- In<sub>4</sub>GaAs<sub>4</sub>Sb(11-20) surface (No. 160), 6.5 Å film: GGA-PBE calculated minimum direct band gap 0.574 eV
- MgZn<sub>2</sub>S<sub>3</sub>(11-20) surface (No. 160), 3.8 Å film: PET-OMat-S+D3(BJ) (machine-learned potential) surface formation energy 0.58 J/m^2
- SnGe<sub>2</sub>O<sub>6</sub> (No. 5), Ag<sub>Sn</sub> center, 1 in 4: r2SCAN+D3(BJ)-ATM total spin magnetic moment of the cell 1 Bohr magnetons, largest atomic spin magnetic moment 0.318 Bohr magnetons
- PbSn<sub>3</sub>O<sub>8</sub> (No. 65), neutral Va<sub>Sn</sub> center (site 1 of 2), 24-atom cell: HSEsol calculated HOMO-LUMO energy gap ΔE<sub>HL</sub> 0.569 eV, total spin magnetic moment of the cell 4 Bohr magnetons, largest atomic spin magnetic moment 0.708 Bohr magnetons
- NaHg, (001) film, about 8 Å thick, with Au for the outermost Hg: GGA-PBE nearest-neighbor distance averaged over all atoms 3.037 Å, distance between the outermost atomic planes 5.388 Å, first-neighbor distance from a substitutional site to the film's host atoms 2.905 Å
- GaSb (No. 119), neutral Va<sub>Sb</sub> center, under +3% of biaxial strain in the (001) plane, 32-atom cell: WC calculated HOMO-LUMO energy gap ΔE<sub>HL</sub> 0.000 eV
- Cu<sub>2</sub>GaAlO<sub>4</sub>(001) surface (No. 58), 7.3 Å film: GGA-PBEsol electron affinity 3.73 eV
- ordered InP<sub>0.5</sub>Sb<sub>0.5</sub> (No. 115), Si<sub>Sb</sub> center, 1 in 8: GGA-PBEsol cell length a 4.351 Å, unit-cell parameter c 6.185 Å, average of the 4 shortest interatomic distances from the doping site 2.560 Å, ΔV<sub>atom</sub>/V<sub>atom</sub> -1.615 %
- ordered Zn<sub>0.25</sub>Cd<sub>0.75</sub>Te (No. 215): GGA-PBEsol calculated E<sub>g</sub> 0.90 eV
- graphite (C) (P63/mmc), neutral H interstitial, 48-atom cell: HSE (remark: doubtful) total spin magnetic moment of the cell 1 Bohr magnetons
- Zr2SnGeO8 (Immm): DFT-LDA V/N 11.6 Å³/atom
- LaAgF<sub>4</sub> (No. 166): PBEsol+D3(BJ) bulk modulus 71 GPa